First-principles data

## CdO<sub>7</sub>Ta<sub>2</sub>Zn (No. 74)
MACE-MPA-0 (machine-learned potential) results
lowest optical phonon at the zone centre (negative if imaginary): -105.9 cm⁻¹